According to PBEsol on HSE06 geometries, Cd on In's site in bixbyite In2O3 (space group Ia-3) (charge 0, spin 1/2, on the In site with 6 O at a mean 2.19 Å, about C2 symmetry, nucleus: Cd with 6 O at 2.14 to 2.35 Å, part of the defect, 2.14 Å from the atom with the most spin) has a net unpaired spin inside the atomic Voronoi polyhedron of 0.099 electrons.